DFT results

Crystal	Symmetry	Case	lab value	Functional	Remark	Result
InAg7AuSb	Pm, monoclinic	-	-	vdW-DF-C09	doubtful	enthalpy of formation 0.05 eV/atom
L12 Ag3Mg	Pm-3m, cubic	under biaxial strain of +1.5% in the (001) plane	-	EAM (force field)	-	lowest zone-center optical phonon frequency (negative if imaginary) 93.82 1/cm
BiTlK2Cl6	Fm-3m, cubic	-	-	GGA-PBEsol	-	effective mass of electrons 0.27 m_0
Ni3Ca4C5	C2/m, monoclinic	-	-	GGA-PBE	-	cell length a 11.11 Å; length of lattice vector b 3.762 Å; length of lattice vector c 9.787 Å; β (conventional cell) 112.9 degrees
VWTe4	-	two-dimensional (2D) nanosheet	-	GGA-PBEsol	-	WF 4.90 eV
Mn2Ni3Pd3N2	P4mm, tetragonal	+1.6% [001] uniaxial strain	-	SevenNet-l3i5 (machine-learned potential)	-	atomic volume 12.5 Å3/atom
ZnMnPBr	R3m, rhombohedral	-	-	r2SCAN+rVV10	doubtful	electronic DOS in a window of about ±0.2 eV centered on the Fermi energy 0.025 states/eV per atom; spin polarisation of the electronic states near the Fermi level 90.43 %
rhombohedral LaAlO3	R-3c	-	band gap 5.6 eV (perovskite)	vdW-DF	-	calculated direct band gap 4.006 eV
GdKRb2Cl6	Fm-3m, cubic	-	-	PBE+U	-	cell length a 11.33 Å
magnesium silicon nitride	R3m, rhombohedral	-	-	PET-OMAD-S (machine-learned potential)	-	lowest zone-center optical phonon frequency (negative if imaginary) 186.1 1/cm
cuprous oxide	Pn-3m, cubic	under biaxial strain of +2.4% in the (110) plane	unstrained Cu2O (Pn-3m): band gap 2.02 eV	HSE	-	calculated direct band gap 1.821 eV
Ni2NCl	P3m1, trigonal	-	-	PET-OMat-S (machine-learned potential)	-	atomic volume 13.4 Å3/atom